DFT results

Within r²SCAN+SOC, C20H23N3O6S2 (P1) is found to have a spin splitting ΔEVB of 0.00 meV and a CB spin splitting of 0.00 meV.
Within r²SCAN+SOC, BaSnO3 (R-3) is found to have a spin splitting ΔEVB of 0.00 meV, a VB spin-splitting coefficient α of 0.00 eV Å, a CB spin splitting of 0.00 meV and a CB spin-splitting coefficient α of 0.00 eV Å.
WMo2Te2Se4 (P3m1) was studied in r²SCAN+SOC, where its spin splitting ΔEVB equals 210 meV and its CB spin splitting equals 19 meV.
C7H14N4OS (P-1) was studied in r²SCAN+SOC, where its spin splitting ΔEVB equals 0.00 meV, its VB spin-splitting coefficient α equals 0.00 eV Å, its CB spin splitting equals 0.00 meV and its CB spin-splitting coefficient α equals 0.00 eV Å.
ordered BaAgAs0.5P0.5 (P-6m2) was studied in r²SCAN+SOC, where its spin splitting ΔEVB equals 0.00 meV and its CB spin splitting equals 0.00 meV.
Rb2Li2CeS4 (C2/m) was studied in r²SCAN+SOC, where its spin splitting ΔEVB equals 0.00 meV, its VB spin-splitting coefficient α equals 0.00 eV Å, its CB spin splitting equals 0.00 meV and its CB spin-splitting coefficient α equals 0.00 eV Å.
Rb4PbP2Se8 (Ibam) was studied in r²SCAN+SOC, where its spin splitting ΔEVB equals 0.00 meV, its VB spin-splitting coefficient α equals 0.00 eV Å, its CB spin splitting equals 0.00 meV and its CB spin-splitting coefficient α equals 0.00 eV Å.
Within r²SCAN+SOC, In5AtBr4 (C2/m) is found to have a spin splitting ΔEVB of 0.00 meV, a VB spin-splitting coefficient α of 0.00 eV Å, a CB spin splitting of 0.00 meV and a CB spin-splitting coefficient α of 0.00 eV Å.
Within r²SCAN+SOC, CaB2C6 (Fmm2) is found to have a spin splitting ΔEVB of 3 meV and a CB spin splitting of 1 meV.
MgB2C2 (Pnnm) was studied in r²SCAN+SOC, where its spin splitting ΔEVB equals 0.00 meV, its VB spin-splitting coefficient α equals 0.00 eV Å, its CB spin splitting equals 0.00 meV and its CB spin-splitting coefficient α equals 0.00 eV Å.
CsLiHfSe3 (P2_1/m) was studied in r²SCAN+SOC, where its spin splitting ΔEVB equals 0.00 meV, its VB spin-splitting coefficient α equals 0.00 eV Å, its CB spin splitting equals 0.00 meV and its CB spin-splitting coefficient α equals 0.00 eV Å.
Within r²SCAN+SOC, KCaBiCl6 (P-31c) is found to have a spin splitting ΔEVB of 0.00 meV, a VB spin-splitting coefficient α of 0.00 eV Å, a CB spin splitting of 0.00 meV and a CB spin-splitting coefficient α of 0.00 eV Å.
Within r²SCAN+SOC, LuBi2O4Br (P4/mmm) is found to have a spin splitting ΔEVB of 0.00 meV, a VB spin-splitting coefficient α of 0.00 eV Å, a CB spin splitting of 0.00 meV and a CB spin-splitting coefficient α of 0.00 eV Å.
BaAl2O(BO3)2 (R32) was studied in r²SCAN+SOC, where its spin splitting ΔEVB equals 7 meV and its CB spin splitting equals 0.00 meV.
Within r²SCAN+SOC, K3In(AsO4)2 (C2/m) is found to have a spin splitting ΔEVB of 0.00 meV, a VB spin-splitting coefficient α of 0.00 eV Å, a CB spin splitting of 0.00 meV and a CB spin-splitting coefficient α of 0.00 eV Å.
Within r²SCAN+SOC, C14H20N2S2 (P2_1/c) is found to have a spin splitting ΔEVB of 0.00 meV, a VB spin-splitting coefficient α of 0.00 eV Å, a CB spin splitting of 0.00 meV and a CB spin-splitting coefficient α of 0.00 eV Å.
C17H16BrNO (P2_1) was studied in r²SCAN+SOC, where its spin splitting ΔEVB equals 0.00 meV and its CB spin splitting equals 0.00 meV.
Within r²SCAN+SOC, NaBC (P-6m2) is found to have a spin splitting ΔEVB of 0.00 meV and a CB spin splitting of 6 meV.
Within r²SCAN+SOC, CaGeS2 (P2_1/m) is found to have a spin splitting ΔEVB of 0.00 meV, a VB spin-splitting coefficient α of 0.00 eV Å, a CB spin splitting of 0.00 meV and a CB spin-splitting coefficient α of 0.00 eV Å.
Within r²SCAN+SOC, C4H4CuN2O4Re (P21/c) is found to have a spin splitting ΔEVB of 0.00 meV, a VB spin-splitting coefficient α of 0.00 eV Å, a CB spin splitting of 0.00 meV and a CB spin-splitting coefficient α of 0.00 eV Å.
Within r²SCAN+SOC, C16H16O5S (P-1) is found to have a spin splitting ΔEVB of 0.00 meV, a VB spin-splitting coefficient α of 0.00 eV Å, a CB spin splitting of 0.00 meV and a CB spin-splitting coefficient α of 0.00 eV Å.
Within r²SCAN+SOC, Cs2RbGaBi2 (Ibam) is found to have a spin splitting ΔEVB of 0.00 meV, a VB spin-splitting coefficient α of 0.00 eV Å, a CB spin splitting of 0.00 meV and a CB spin-splitting coefficient α of 0.00 eV Å.
Within r²SCAN+SOC, C14H12Br2HgN2O4 (C2/c) is found to have a spin splitting ΔEVB of 0.00 meV, a VB spin-splitting coefficient α of 0.00 eV Å, a CB spin splitting of 0.00 meV and a CB spin-splitting coefficient α of 0.00 eV Å.
Within r²SCAN+SOC, K3TaTe2S2 (Fmm2) is found to have a spin splitting ΔEVB of 6 meV, a VB spin-splitting coefficient α of 0.06 eV Å, a CB spin splitting of 3 meV and a CB spin-splitting coefficient α of 0.23 eV Å.